First-principles data

We ran r²SCAN on AgBaO$_{4}$P (I$\bar{4}$) (remark: without LO-TO splitting) and found that its top zone-centre optical mode is 1005 cm⁻¹.

We ran GGA-PBEsol on GeO$_{4}$Zr (Cmmm) (under biaxial strain of -0.75% in the (001) plane) and found that its lowest optical phonon frequency at Γ (imaginary shown as negative) is 112.4 cm⁻¹.

We ran GGA-PBEsol on Mo$_{4}$S$_{7}$Te (R3m) and found that its compression modulus is 71 GPa.

When Cd$_{3}$S$_{2}$Se$_{4}$Zn$_{3}$ (P3m1) (+1.6% [1$\bar{1}$00] uniaxial strain, lateral dimensions fixed) is calculated with M06-SX, the computed VBM–CBM gap is 1.82 eV.